low-density a-InGaZnO4 (ρ = 5.53 g/cm³), O atom (bonded to 1 Ga and 2 Zn; 3.91 Å from the defect) at interstitial H (charge +1; as a hydroxyl; nearest metals In at 2.5 Å, Zn at 2.6 Å, Zn at 2.8 Å, Ga at 2.9 Å and Zn at 3.2 Å) by LAK on r2SCAN geometries (remark: such values missed their lab check; a learned potential made the glass) -> oxygen-17 quadrupolar coupling C_Q 4.33 MHz
non-crystalline Ta2O5 with 4.7 surface OH groups per square nanometer, MoO2Cl2 adsorbed on a full inhibitor layer of aniline (bound by aniline + OH* → C6H6N* + H2O; 3.9 per nm²), 1.27 nm² periodic slab, gas held at 10 Pa by transition-state theory on rev-vdW-DF2//r2SCAN+rVV10 (remark: not checked against measurements; one patch of a glass that a learned potential made; the slab has a lower form; with estimated vibrations) -> common logarithm of the fraction of sites occupied by the intact molecule at equilibrium at 400 °C, disregarding reactions -10.1
a-InGaZnO (In:Ga:Zn = 1:3:2) with one O atom replaced by Cl, O site, defect-free cell: d(O–Ga) = 1.84, 2.01 Å, d(O–Zn) = 1.98, 2.16 Å by DFT-r2SCAN (remark: a learned potential made the glass; not checked against measurements; one site in one model; the ion has left its site, so it's more like an interstitial near a neutral vacancy; a lower form of another sort isn't counted) -> (+/-) charge transition level below the CBM -0.52 eV
the reaction SiH2I2* → SiH2I* + I* on Si-terminated CoSi2(111) by optB88-vdW//rev-vdW-DF2 (remark: not checked against measurements) -> energy of reaction with all species adsorbed separately -1.15 eV
Si(100)-(2×1), with one H on each dimer atom, reaction Si-H* + SiHCl3 → Si-Cl* + SiH2Cl2, 1.18 nm² cell, gas at 10 Pa by transition-state theory on rev-vdW-DF2//r2SCAN+rVV10 (remark: this method missed its lab check on sticking probabilities) -> Arrhenius activation energy for reaction from the adsorbed state (250 °C) 1.44 eV, log10[k(250 °C)/s⁻¹] for the adsorbed precursor state reacting -1.5, base-10 logarithm of the reverse rate coefficient in s⁻¹ at 250 °C -1.2, log10 of the fraction of impinging molecules that react at 250 °C -15.6
t-Hf0.5Zr0.5O2:Sm (P42/nmc) with 18.8% Sm on the cation sublattice and 4.69% charge-compensating V_O on the O sublattice, zero external stress, random alloy modelled by one Hf13Zr13Sm6O61 SQS by DFT (LDA) (remark: the same calculation in r2SCAN+rVV10 missed its lab check; the tetragonal cell is distorted, and is tetragonal only on average; nearer to cubic than to tetragonal) -> mean static dielectric constant at fixed strain 26.7, minimum principal value of the static relative permittivity tensor at fixed strain 25.1, intermediate principal low-frequency dielectric constant at constant strain, ionic plus electronic 27.2, largest eigenvalue of the static dielectric tensor at fixed strain 27.9
amorphous In-Zn oxide (In:Zn = 1:2), In atom (bonded to 4 O and 1 H; to 5 O without the defect; 1.93 Å from the defect) at an O vacancy holding one H (charge +1; as H on metal; the missing O was bonded to 4 In; nearest metals In at 1.9 Å, In at 2.2 Å, In at 2.5 Å, Zn at 2.9 Å and In at 2.9 Å) by DFT-r2SCAN (remark: such values missed their lab check, which had only other elements; a learned potential made the glass) -> C_Q (e²qQ/h) of ¹¹⁵In 280 MHz, EFG asymmetry parameter η 0.74
perovskite LaScO3, stress-free, space group Pnma by DFT-PBEsol (remark: not checked against measurements) -> lowest non-acoustic phonon frequency at the gamma point (20-atom cell, LO-TO splitting omitted) 90 cm-1, Gamma-point frequency of the top optical branch (20-atom cell, nonanalytic term omitted) 660 cm-1